DFT results

| compound | symmetry | case | theory | remark | incompressibility [GPa] |
|---|---|---|---|---|---|
| Mn₂CrSi | I4/mmm | - | DFT (LDA) | doubtful | 255 |
| BaHTeI | P6₃mc | - | DFT-r2SCAN | - | 13 |
| SbBS | R-3m | constrained to the SbBSe lattice | r2SCAN+rVV10 | - | 28 |
| BeCdGe₂P₄ | I-4 | - | PET-OMAD-S (machine-learned potential) | - | 79 |
| Mg₂Zn₂S₃Te | R3m | - | PET-OMat-S (machine-learned potential) | - | 52 |
| C₁₄H₄F₆N₄ | P-1 | - | PET-MAD-S 1.6+D3(BJ) (machine-learned potential) | - | 10 |
| InB₂Al₂P₅ | C222₁ | - | SevenNet-0 (machine-learned potential) | - | 100 |
| CrFCl₂ | Immm | - | vdW-DF-C09 | - | 48 |
| RhCo₂Ni₂Al₅ | P4/mmm | - | HISS | - | 202 |
| IrSeF | P3m1 | constrained to the IrSF lattice | r2SCAN+D3(BJ) | - | 101 |
| Nb₄AlGa | Cmmm | - | PET-OMat-S (machine-learned potential) | - | 150 |
| VIr₂Zn | P4/mmm | - | DFT-r2SCAN | - | 237 |
| Ni₅Si₂ | C2/c | - | DFT-PBEsol | doubtful: it relaxed to a cell whose proportions differ from the given one's by over 8% | 221 |
| ScAsTe | P4/nmm | - | DFT (LDA) | - | 84 |
| YW₄Cu₃O₁₂ | Im-3 | - | DFT-r2SCAN | - | 222 |
| CoNiPt₂ | P-6m2 | - | DFT-PBEsol | - | 253 |